With r2SCAN+rVV10, we obtain for europium-doped HfO2 in the polar Pca2_1 phase, Eu on 6.25% of cation sites with compensating V_O on 1.56% of O sites (zero external stress, one Hf30Eu2O63 SQS supercell, one domain, index 1 for the long axis and 3 for the polar axis, pointing along P relative to fluorite) (remark: not checked against measurements) a C44 of 92 GPa, a C55 of 86 GPa and a C66 of 124 GPa. With DFT (PBEsol), we obtain for polar orthorhombic Hf0.25Zr0.75O2 (S.G. 29, Pca21), 1.56% O site vacancies, uncompensated (zero external stress, one Zr24Hf8O63 SQS supercell, one domain, index 1 for the long axis and 3 for the polar axis, pointing along P relative to fluorite) (remark: not checked against measurements) a C44 of 84 GPa, a C55 of 87 GPa and a C66 of 124 GPa. Calculations on W-doped polar orthorhombic (Pca2_1) HfO2 with W on 6.25% of the cation sites and compensating vacancies on 3.12% of the cation sites (zero external stress, one Hf29W2O64 SQS supercell, one domain, index 1 for the long axis and 3 for the polar axis, pointing along P relative to fluorite) with DFT (PBEsol) (remark: not checked against measurements) yield a C44 of 83 GPa, a C55 of 85 GPa and a C66 of 122 GPa. Calculations on Si-substituted Pca2₁ ZrO2, 6.25% of cation sites ((111) film, -1% biaxial strain, Zr30Si2O64 SQS cell, single domain, axis 1 = long axis, axis 3 ∥ P (fluorite reference)) with r2SCAN meta-GGA (remark: not checked against measurements; the polar phase is strongly distorted) yield a C44 of 75 GPa, a C55 of 30 GPa and a C66 of 85 GPa. Calculations on Ce-substituted Pca2₁ ZrO2, 6.25% of cation sites ((001) film, 0% biaxial strain, Zr30Ce2O64 SQS cell, single domain, axis 1 = long axis, axis 3 ∥ P (fluorite reference)) with r2SCAN meta-GGA (remark: not checked against measurements) yield a C44 of 83 GPa, a C55 of 78 GPa and a C66 of 114 GPa. Calculations on lanthanum-doped ZrO2 in the polar Pca2_1 phase, La on 6.25% of cation sites with compensating V_O on 1.56% of O sites ((001) film, +3% biaxial strain, Zr30La2O63 SQS cell, single domain, axis 1 = long axis, axis 3 ∥ P (fluorite reference)) with DFT-LDA (remark: not checked against measurements) yield a C44 of 74 GPa, a C55 of 53 GPa and a C66 of 81 GPa. With r2SCAN+rVV10, we obtain for Ge-substituted Pca2₁ ZrO2, 6.25% of cation sites ((001) film, -2% biaxial strain, Zr30Ge2O64 SQS cell, single domain, axis 1 = long axis, axis 3 ∥ P (fluorite reference)) (remark: not checked against measurements) a C44 of 86 GPa, a C55 of 85 GPa and a C66 of 130 GPa. Calculations on yttrium-doped HfO2 in the polar Pca2_1 phase, Y on 6.25% of cation sites with compensating V_O on 1.56% of O sites ((111) film, -3% biaxial strain, Hf30Y2O63 SQS cell, single domain, axis 1 = long axis, axis 3 ∥ P (fluorite reference)) with r2SCAN+rVV10 (remark: not checked against measurements) yield a C44 of 93 GPa, a C55 of 93 GPa and a C66 of 134 GPa. With r2SCAN meta-GGA, we obtain for chromium-doped Hf0.5Zr0.5O2 in the polar Pca2_1 phase, Cr on 18.8% of cation sites with compensating V_O on 4.69% of O sites (zero external stress, one Hf13Zr13Cr6O61 SQS supercell, one domain, index 1 for the long axis and 3 for the polar axis, pointing along P relative to fluorite) (remark: not checked against measurements) a C44 of 77 GPa, a C55 of 38 GPa and a C66 of 72 GPa. With r2SCAN+rVV10, we obtain for gadolinium-doped Hf0.5Zr0.5O2 in the polar Pca2_1 phase, Gd on 12.5% of cation sites with compensating V_O on 3.12% of O sites ((001) film, 0% biaxial strain, Hf14Zr14Gd4O62 SQS cell, single domain, axis 1 = long axis, axis 3 ∥ P (fluorite reference)) (remark: not checked against measurements) a C44 of 76 GPa, a C55 of 63 GPa and a C66 of 100 GPa. With DFT-LDA, we obtain for lutetium-doped Hf0.5Zr0.5O2 in the polar Pca2_1 phase, Lu on 6.25% of cation sites with compensating V_O on 1.56% of O sites ((111) film, 0% biaxial strain, Hf15Zr15Lu2O63 SQS cell, single domain, axis 1 = long axis, axis 3 ∥ P (fluorite reference)) (remark: not checked against measurements) a C44 of 85 GPa, a C55 of 87 GPa and a C66 of 123 GPa. Calculations on polar orthorhombic (Pca21) HfO2 ((011) film at +1% biaxial strain, single domain, axis 1 the long one and 3 along the polarization as counted from fluorite) with r2SCAN meta-GGA (remark: not checked against measurements) yield a C44 of 96 GPa, a C55 of 84 GPa and a C66 of 130 GPa. Calculations on Hf0.5Zr0.5O2 in the polar orthorhombic (Pca2₁) phase with anion-site N (3.12%) and compensating vacancies on 1.56% of the O sites (zero external stress, one Hf16Zr16O61N2 SQS supercell, one domain, index 1 for the long axis and 3 for the polar axis, pointing along P relative to fluorite) with DFT (PBEsol) (remark: not checked against measurements) yield a C44 of 81 GPa, a C55 of 84 GPa and a C66 of 117 GPa. With DFT-LDA, we obtain for Pca2₁ ZrO2 with Sr on 6.25% and Mo on 6.25% of the cation sites (zero external stress, one Zr28Sr2Mo2O64 SQS supercell, one domain, index 1 for the long axis and 3 for the polar axis, pointing along P relative to fluorite) (remark: not checked against measurements) a C44 of 76 GPa, a C55 of 77 GPa and a C66 of 112 GPa. Calculations on barium-doped HfO2 in the polar Pca2_1 phase, Ba on 3.12% of cation sites with compensating V_O on 1.56% of O sites ((001) film, +3% biaxial strain, Hf31BaO63 SQS cell, single domain, axis 1 = long axis, axis 3 ∥ P (fluorite reference)) with DFT (PBEsol) (remark: not checked against measurements) yield a C44 of 74 GPa, a C55 of 31 GPa and a C66 of 80 GPa. With DFT (PBEsol), we obtain for W-doped polar orthorhombic (Pca2_1) HfO2 with W on 12.5% of the cation sites and compensating vacancies on 6.25% of the cation sites (zero external stress, one Hf26W4O64 SQS supercell, one domain, index 1 for the long axis and 3 for the polar axis, pointing along P relative to fluorite) (remark: not checked against measurements) a C44 of 66 GPa, a C55 of 48 GPa and a C66 of 94 GPa. Calculations on polar orthorhombic (Pca21) HfO2 with Y on 6.25% of the cation sites, Gd on 6.25% of the cation sites and compensating vacancies on 3.12% of the O sites (stress-free, one quasi-random Hf28Y2Gd2O62 cell, single domain, axis 1 the long one and 3 along the polarization as counted from fluorite) with r2SCAN+rVV10 (remark: not checked against measurements) yield a C44 of 80 GPa, a C55 of 65 GPa and a C66 of 107 GPa. With r2SCAN+rVV10, we obtain for barium-doped ZrO2 in the polar Pca2_1 phase, Ba on 6.25% of cation sites with compensating V_O on 3.12% of O sites ((001) film, 0% biaxial strain, Zr30Ba2O62 SQS cell, single domain, axis 1 = long axis, axis 3 ∥ P (fluorite reference)) (remark: not checked against measurements) a C44 of 82 GPa, a C55 of 75 GPa and a C66 of 99 GPa. Calculations on Hf0.5Zr0.5O2 in the polar orthorhombic Pca2_1 structure with La replacing 12.5% and Si replacing 6.25% of the cations, charge-balanced by vacancies on 3.12% of the O sites (zero external stress, one Hf13Zr13La4Si2O62 SQS supercell, one domain, index 1 for the long axis and 3 for the polar axis, pointing along P relative to fluorite) with DFT-LDA (remark: not checked against measurements) yield a C44 of 55 GPa, a C55 of 45 GPa and a C66 of 57 GPa. Calculations on strontium-doped HfO2 in the polar Pca2_1 phase, Sr on 3.12% of cation sites with compensating V_O on 1.56% of O sites ((111) film, -2% biaxial strain, Hf31SrO63 SQS cell, single domain, axis 1 = long axis, axis 3 ∥ P (fluorite reference)) with r2SCAN meta-GGA (remark: not checked against measurements) yield a C44 of 96 GPa, a C55 of 94 GPa and a C66 of 131 GPa. Calculations on polar orthorhombic (Pca21) HfO2 with Ti on 6.25% of the cation sites (stress-free, one quasi-random Hf30Ti2O64 cell, single domain, axis 1 the long one and 3 along the polarization as counted from fluorite) with DFT (PBEsol) (remark: not checked against measurements) yield a C44 of 88 GPa, a C55 of 86 GPa and a C66 of 130 GPa. With DFT (PBEsol), we obtain for ZrO2 in the polar orthorhombic Pca2_1 structure with La replacing 12.5% and Ce replacing 6.25% of the cations, charge-balanced by vacancies on 3.12% of the O sites (zero external stress, one Zr26La4Ce2O62 SQS supercell, one domain, index 1 for the long axis and 3 for the polar axis, pointing along P relative to fluorite) (remark: not checked against measurements; the polar phase is strongly distorted) a C44 of 65 GPa, a C55 of 56 GPa and a C66 of 76 GPa. With r2SCAN meta-GGA, we obtain for ZrO2 in the polar orthorhombic (Pca2₁) phase with anion-site N (3.12%) and compensating vacancies on 1.56% of the O sites (no applied stress, Zr32O61N2 model cell, single-domain crystal, axis convention: 1 the longest axis, 3 parallel to P on the fluorite-referenced branch) (remark: not checked against measurements) a C44 of 81 GPa, a C55 of 79 GPa and a C66 of 112 GPa. With r2SCAN meta-GGA, we obtain for ZrO2 in the polar orthorhombic Pca2_1 structure with Al replacing 6.25% and Y replacing 6.25% of the cations, charge-balanced by vacancies on 3.12% of the O sites (zero external stress, one Zr28Al2Y2O62 SQS supercell, one domain, index 1 for the long axis and 3 for the polar axis, pointing along P relative to fluorite) (remark: not checked against measurements; a more distorted form of the stress-free polar phase is lower) a C44 of 72 GPa, a C55 of 48 GPa and a C66 of 93 GPa.